First-principles data

At the DFT-LDA level, orthorhombic SnInAu3Co3 [Pmm2] shows a heat of formation of 0.37 eV atom⁻¹.